monoclinic Ag$_2$CuNiF$_6$ (space group P2$_1$/c) was studied in r²SCAN+U, where its calculated energy band gap equals 1.46 eV. cubic LiSrRhH$_6$ (space group F-43m) was studied in r²SCAN + SOC, where its Δ$_{SO}$ equals 0.19 eV, its spin-orbit-induced spin splitting in the valence band equals 37 meV and its conduction-electron spin splitting equals 0.00 meV.